DFT results

Formula; System; Functional; Remark; Interatomic distance from the attacked Ti center to the leaving-group O [Å]; Separation between the Ti under attack and the incoming molecule's N [Å]; Separation of the migrating hydrogen from the molecule-derived nitrogen [Å]; Distance between the leaving-group oxygen and the transferring hydrogen [Å]
amorphous TiSi₂O₆ network; reaction Ti-O + NH3 → Ti-NH2 + H-O of one molecule with one Ti-O bond, at one 1.82 Å bond picked for a low transition state, with the attacked Ti bonded to 6 O, and the leaving O to 1 Si and 1 Ti at an angle of 140° to the bond, with the molecule beside it, before it reacts; r2SCAN+rVV10; "a learned potential made the glass; other bonds change too"; 1.84; 3.39; 1.02; 2.17